First-principles data

polar orthorhombic (Pca21) Hf0.5Zr0.5O2 with La on 3.12% of the cation sites, Gd on 3.12% of the cation sites and compensating vacancies on 1.56% of the O sites, stress-free, one quasi-random Hf15Zr15LaGdO63 cell by HSE → direction-averaged clamped-strain static permittivity 23.4, ε_aa(0) at fixed strain, a being the long axis 20.4, ε_22^S (static) 24.5, low-frequency dielectric constant along [001], the polar axis, at constant strain 25.2
hydroxylated α-cristobalite SiO2(101) (4.9 OH/nm², single silanols), etch step (*O)2HfF2 + HF(g) → (*O)HfF3 + *OH (HF breaking the Hf-O back bond; once the site has reacted with 1 HF; Hf in place of the reacting Si atom; the site also has a dative bond to *OH), 1.63 nm² slab model by r2SCAN+rVV10 (remark: the saddle covers only part of the step; charges from the smooth valence density) → transition-state Bader charge summed over all atoms of the incoming gas -0.05 e
clean cobalt (0001) surface, tetrakis(dimethylamido)hafnium adsorbed on a full inhibitor layer of ethanol (bound by EtOH → C2H5O* + ½ H2; 5.4 per nm²), 1.47 nm² slab cell, gas phase at 10 Pa by transition-state theory on rev-vdW-DF2//r2SCAN+rVV10 (remark: not checked against measurements; with estimated vibrations) → log₁₀ of the equilibrium fractional surface coverage of the undissociated molecule at 250 °C, reactions excluded -10.5
P solute at the Σ5(210)[001] STGB in fcc Ir, 0.83 nm² per solute atom by RPBE (remark: the same calculation in r2SCAN missed its lab check) → segregation energy at the preferred site with respect to the substitutional position in bulk Ir (negative = exothermic) -1.97 eV
an isolated pair of neutral Sc and Ba atoms, lowest electronic state found, relative to the separate atoms by scalar-relativistic r2SCAN (remark: not checked against measurements) → pair potential V(r) at r = 1.2 Å 82.38 eV, pair potential V(r) at r = 1.3 Å 56.62 eV, pair potential V(r) at r = 1.4 Å 39.38 eV, pair potential V(r) at r = 1.5 Å 27.27 eV, pair potential V(r) at r = 1.6 Å 18.62 eV, pair potential V(r) at r = 1.8 Å 8.299 eV
α-Al2O3 (space group No. 167), Mg replacing Al, charge +1, spin 1, about C1 symmetry, nucleus: Al with 6 O at 1.82 to 1.98 Å, 1.87 Å from the atom with the most spin by r2SCAN on HSE06 geometries (remark: the isotropic part lacks core polarization) → ²⁷Al isotropic hyperfine coupling constant -10.1 MHz, axial hyperfine coupling constant b of ²⁷Al with A∥ = a + 2b 0.32 MHz
wurtzite polymorph of Al0.75Sc0.25N with As substituting for 4.17 of every 100 anions, fully relaxed, single Al36Sc12N46As2 SQS, single domain by GGA-PBEsol (remark: the same calculation in r2SCAN+rVV10 missed its lab check) → piezoelectric strain coefficient d33 13.5 pm/V, piezoelectric strain coefficient d31 -5.1 pm/V, piezoelectric strain coefficient d15 -3.0 pm/V, d33,f piezo coefficient of a clamped thin film (c-axis direction) 8.65 pm/V
Br atom elimination from ZrBr4 upon gas-phase electron capture to leave the ZrBr3⁻ anion by CCSD(T)//ωB97X-D3(BJ) (remark: not checked against measurements; a ground state's spin is unsure) → thermodynamic threshold energy at 0 K 2.71 eV
HfF4(100) facet, reaction Hf* + 4 F* + 4 SiH4(g) → Hf vacancy + HfH4(g) + 4 SiH3F(g) at a top Hf atom (originally bonded to 6 F), A = 1.52 nm² per surface cell by rev-vdW-DF2//r2SCAN+rVV10 (remark: r2SCAN+rVV10 missed its lab check on which materials etch) → overall energy of reaction per atom etched 7.70 eV
reaction between adsorbed cyclo[C(CH(CH2)(CH3))CHCC(CH3)(O)CHCH] and adsorbed O that yields adsorbed cyclo[C(CH(CH2)2)CHCC(CH3)(O)CHCH] and OH on Ru(10-15) by rev-vdW-DF2 (remark: not checked against measurements) → ΔE of reaction with adsorbates at infinite separation 0.42 eV
water-solvated [Al(C6H4O2)(OH)(H2O)3] complex, octahedral, singlet, ligand bound by 2 phenolic O; ligand, in any protonation state: catecholate by ωB97M-V/SMD//B3LYP-D4 with 12 explicit outer waters → Σq_IAO(outer H2O) 0.01 e
amorphous SiBCN with 8% H (modelled as Si28B24N54C8H10), reaction Si-N + NH3 → Si-NH2 + H-N of one molecule with one Si-N bond, lowest found in a search over such bonds by r2SCAN+rVV10 (remark: barely checked against measurements; the glass is a bond-switching model; this glass's gap and easiest reactions may be those of defects; probably about 0.2 eV too low, to judge by coupled cluster on molecules) → energy of the transition state with respect to the separated reactants (free molecule and glass) -0.75 eV
reaction Mo(PhMe)2(g) + 14 H2O2(g) → Mo(s) + 14 CO2(g) + 22 H2(g) by rev-vdW-DF2 (remark: this method missed its lab check, putting depositions too far uphill) → electronic contribution to the reaction energy -35.52 eV, Gibbs free energy of reaction at 200 °C and 1 bar partial pressure of each gas -51.47 eV, Gibbs free energy of reaction at 300 °C and 1 bar partial pressure of each gas -53.94 eV, Gibbs free energy of reaction at 400 °C and 1 bar partial pressure of each gas -56.43 eV
gas-phase reaction Fe(dmap)2 + H2O → Fe(OH)(dmap) + Hdmap, dmap: 1-dimethylamino-2-propoxo by PBE0-D3(BJ) (remark: not checked against measurements; a ground state's spin is unsure) → heat of reaction at 298 K (ΔH, negative if exothermic) 55.5 kJ mol⁻¹, reaction entropy at a temperature of 298 K and a pressure of 1 bar 63 J/(mol K)
Mo(110)/a-Al2O3/Mo(110) stack with 6.2 extra O atoms per nm², O atom (bonded to 1 Al at 1.88 Å and 3 Mo at 2.06 to 2.17 Å; 1.2 Å outside the electrode's outer plane) in a stack by PBEsol ΔSCF on r2SCAN geometries (remark: atoms' shifts narrowly missed their lab check; one small model of the interface; the stack has a lower, rebuilt form; the oxide's binding energies are probably too high) → O 1s XPS peak position in binding energy (E_F = 0, calibrated to one measured peak) 531.15 eV
monoclinic HfO2 (space group P21/c), Nb on Hf's site next to interstitial N, charge +4, C1 symmetry, local vibrational mode: the 2nd highest of 2 by r²SCAN (remark: its lab check passed, but had no case like this; may lie within the host's longitudinal optical band) → Δω_harm (¹⁴N → ¹⁵N at the defect N) -12.7 cm⁻¹, change in harmonic vibrational frequency on ¹⁸O labelling of one ¹⁶O lying 1.40 Å from the N of the defect -7.5 cm⁻¹
orthorhombic NbRh (space group No. 51), r2SCAN-optimized geometry with lattice parameters b < c < a by PBEsol + Boltzmann transport with a constant mean free path (remark: not checked against measurements) → orbital contribution to the transverse MR ratio (3-axis avg., B·λ = 100 T·nm) 2.2 %, orbital contribution to the transverse MR ratio (3-axis avg., B·λ = 1000 T·nm) 47 %, three-axis-averaged longitudinal orbital magnetoresistance at Bλ = 100 T·nm 0.65 %, three-axis-averaged longitudinal orbital magnetoresistance at Bλ = 1000 T·nm 10 %
monoclinic (P21/c) HfO2 with Sn on 6.25% of the cation sites, clamped to the polar phase's (111) plane at 0% biaxial strain, in its own lowest orientation, one quasi-random Hf30Sn2O64 cell by r2SCAN+rVV10 (remark: the monoclinic phase is strongly distorted) → mass density 9.834 g cm⁻³, effective polar vibrational mode frequency 276 cm⁻¹
fcc La (space group No. 225) by PBEsol + Boltzmann transport with electron-phonon scattering (remark: the same calculation in r2SCAN missed its lab check on Hall coefficients for a constant mean free path; the structure isn't fully relaxed; the lattice has imaginary phonons at 295 K in one or more functionals; the mean free path is too short for Boltzmann transport to be reliable; the phonons aren't converged) → initial slope dρ_H/dB of the ordinary Hall resistivity at 295 K (negative if electron-like) -0.863 ×10⁻¹⁰ m³/C, phonon-limited Hall mobility μ_H at 295 K 0.90 cm2/V·s
a-Ta2O5 (4.7 OH/nm²), reaction C3H9Si* + H2O → C3H10OSi + H* at a full inhibitor layer of (dimethylamino)trimethylsilane (bound by SiMe3(NMe2) + H* → SiC3H9* + C2H7N; 3.9 per nm²), 1.27 nm² slab cell, gas phase at 10 Pa by transition-state theory on rev-vdW-DF2//r2SCAN+rVV10 (remark: r2SCAN+rVV10 missed its lab check on layers' densities and losses; a higher saddle may lie on the way; one patch of a glass that a learned potential made; the slab has a lower form; with estimated vibrations) → log10 of the rate constant from the adsorbed state in s⁻¹ at 250 °C -2.6
2,2,6,6-tetramethyl-3,5-heptanedione (enol) adsorbed on bare Cu2O(111), coverage 0.81 per nm², intact by r2SCAN+rVV10 (remark: at best metastable, as a reacted form is lower in r2SCAN+rVV10) → Bader net charge on the adsorbed molecule or its fragments -0.02 e, vacuum level shift ΔE_vac due to adsorption -1.28 eV
an isolated pair of neutral Co and Xe atoms, lowest electronic state found, spin-unrestricted by scalar-relativistic r2SCAN → expectation value of the S² operator with the atoms 0.7 Å apart 0.76, expectation value of the S² operator with the atoms 0.8 Å apart 0.75, expectation value of the S² operator with the atoms 0.9 Å apart 0.75, expectation value of the S² operator with the atoms 1 Å apart 0.75, expectation value of the S² operator with the atoms 1.1 Å apart 0.75, expectation value of the S² operator with the atoms 1.2 Å apart 0.75
4H-CSi, As in an interstitial position, ground-state configuration along the migration path by GGA-PBEsol (remark: not checked against measurements) → algebraically smallest eigenvalue of P_ij, the elastic dipole tensor, in the +3 charge state with E_F at the valence-band edge (positive if the crystal expands) 27.5 eV, intermediate principal value of the elastic dipole tensor (positive = expansive) for charge state +3, Fermi level at the VBM 35.5 eV, largest principal value of the elastic dipole tensor in charge state +3 with the Fermi level at the VBM (positive for lattice expansion) 46.8 eV
bare Au(111) substrate, ordered monolayer of the alkyne C20H38 (R-C≡CH → RCC* + ½ H2, R = octadecyl), areal density 3.92 nm⁻², 2-molecule supercell by rev-vdW-DF2 (remark: this kind of calculation missed its lab check; such tilts were far too large; without the herringbone reconstruction) → mean θ_tilt (tail axis to surface normal) 49.5 °